Simulation summary

compound	space group	case	theory	ΔHf [eV atom⁻¹]
AgCuHgSe4Si	#82	-	HSE	-0.39
ordered ZnTe0.875S0.125	#216	-	r²SCAN	-0.59
Bi5La8Sn	#82	-	r²SCAN	-1.09
As7Ni12Sr2	#174	-	r²SCAN	-0.45
CoGeNa2O4	#7	-	r2SCAN+U	-1.84
Ge2MnSe4	#166	-	r2SCAN+U+rVV10	-0.41
Be8Sb15SeSi8	#5	-	HSEsol	0.03
Ti3Al5	P4/mmm	no spin	r²SCAN	-0.31
CO2Sc3	#71	-	r2SCAN+rVV10	-2.61
N8Sc3Zr4	#2	-	r²SCAN	-1.96
inverse trirutile Mn2O6Te	#136	-	HSE	-1.48
SrPbCl2F2	P4mm	-	HSE	-2.63